DFT results

## ordered Hf0.5Zr1.5Ga(010) surface (space group #42), Zr-terminated, with 2 Ga beneath
r2SCAN results
vacuum work function: 3.33 eV

## tungstenite (WS2) (space group #194), Fe_i
HSE06 results
zero-phonon line for hole capture in charge state 0: 1.42 eV
reorganisation energy λ for hole capture by a centre of charge 0: 0.18 eV
avg. phonon energy (h⁺ capture at q = 0): 35 meV
HR factor S, lower limit (h⁺ capture, charge state 0): 5.0
classical nonradiative hole-trapping barrier (defect charge 0 before capture): 2.20 eV
PL peak position for radiative hole capture by the 0 charge state: 1.25 eV

## m-HfO2, F_i-Sn_Hf associate
HSE06 results
remark: Sn_Hf–F_i can rearrange into a lower defect; the host may rearrange around F_i(0); F_i can rearrange into a lower defect
pair binding energy for (Sn_Hf–F_i)^{×} from Sn_Hf^{×} + F_i^{×} (isolated defects minus complex): -0.03 eV

## Cu2S (space group P43212), Zn on Cu's site
r2SCAN with HSE06 band edges results
(+/0) CTL above the VBM: 1.72 eV
(+/0) CTL below the CBM: 0.02 eV

## PbTi3O7(101) surface (space group #11), O-terminated, with Ti beneath
r2SCAN results
surface energy per unit area: 0.74 J/m^2

## Ge5AsTe4(110) surface (space group #139), Ge5AsTe4-terminated, with Ge5AsTe4 beneath
r2SCAN+rVV10 results
scalar surface stress ½ Tr f (positive if tensile): 0.3 N/m

## SrS3 (space group #113), Br_S, site 4e at 0.18 0.68 0.47
r2SCAN with HSE06 band edges results
zero-phonon line for hole capture in charge state -1: 1.40 eV
reorganisation energy λ for hole capture by a centre of charge -1: 0.58 eV
avg. phonon energy (h⁺ capture at q = -1): 24 meV
HR factor S, lower limit (h⁺ capture, charge state -1): 24.3
classical nonradiative hole-trapping barrier (defect charge -1 before capture): 0.30 eV
PL peak position for radiative hole capture by the -1 charge state: 0.83 eV

## LaZn3As3 (space group #62), V_As, site 4c at 0.14 0.25 0.57, in the growth that favours it most
r2SCAN with HSE06 band edges results
remark: further charges may be stable
energy of formation for net charge +1 with the electron chemical potential at the VBM: 1.19 eV
energy of formation for net charge 0 with the electron chemical potential at the VBM: 1.63 eV